Computed values

Task: estimate the r2SCAN+D3(BJ)-ATM result for Ge1 S4 Se6 Sn4 (space group #8).
Answer: volume per atom 24.7 Å³/atom

Task: estimate the PET-OMAD-S (machine-learned potential) result for S2 Sc6 Se3 Si1 (space group #12).
Answer: volume per atom 18.8 Å³/atom

Q: What does r2SCAN meta-GGA give for Co2 Ir4 Mo1 Ta1 (space group #6)?
A: The volume per atom is 13.7 Å³/atom.

Task: estimate the DFT (PBEsol) result for Al1 Cd1 In6 Mg8 (space group #139).
Answer: volume per atom 21.8 Å³/atom